Formula & System & Functional & Remark & Shortest Al–N bond [Å] & Maximum Al–N bond length [Å] & Distance from surface Al to the bonded Cl atom of the adsorbate [Å] \\
\hline
clean (10$\bar{1}$0)-oriented AlN surface & surface Al atom (bonded to 3 N, and to Cl of the adsorbate; 0.1 Å below the adsorbate-free surface's top heavy atom; one of 2 alike) beside intact adsorbed SiH2Cl2, surface coverage 1.08 nm⁻² & r2SCAN+rVV10 & at best metastable, as a reacted form is lower & 1.77 & 1.85 & 2.60 \\